H2O(ad) → OH(ad) + H(ad) on Cp/Ir(211) (Cp precoverage 1.6 × 10¹⁴ cm⁻²), in-plane cell area 1.82 nm² | rev-vdW-DF2 (remark: this method missed its lab check on clean surfaces' barriers; any barrier to entering the layer is left out) | ETS − E(gas-phase reactant): -0.08 eV